Simulation summary

Calculations on triclinic Cs2AlGaC4O12 (P-1) (-1% axial strain in the [100] direction) with r²SCAN yield a lattice parameter along the a axis of 4.706 Å, a b-axis length of 7.393 Å, a cell parameter along the c axis of 8.253 Å, a ρ of 3.745 g cm⁻³, a mean distance to the closest neighbouring atom of 1.522 Å and a minimum distance from Cs to its nearest neighbors of 2.989 Å.
Calculations on Ti3MoRh2 (P-3m1) with PBEsol yield a lattice parameter along the a axis of 4.359 Å, a cell parameter along the c axis of 10.65 Å, a ρ of 8.438 g cm⁻³ and a mean distance to the closest neighbouring atom of 2.624 Å.
With HSE06, we obtain for monoclinic MgAg2MnO4 (P2/m) ((001) biaxial strain, ε = -2.25%) a lattice parameter along the a axis of 5.106 Å, a b-axis length of 2.902 Å, a cell parameter along the c axis of 6.430 Å, a ρ of 6.521 g cm⁻³, a mean distance to the closest neighbouring atom of 1.954 Å and a minimum distance from Ag to its nearest neighbors of 2.075 Å.
Calculations on orthorhombic Sr2Mn4Si3Ge (Amm2) (P = 2 GPa) with PBEsol yield a lattice parameter along the a axis of 5.610 Å, a b-axis length of 5.607 Å, a cell parameter along the c axis of 10.70 Å, a ρ of 5.444 g cm⁻³, a mean distance to the closest neighbouring atom of 2.497 Å and a minimum distance from Si to its nearest neighbors of 2.331 Å.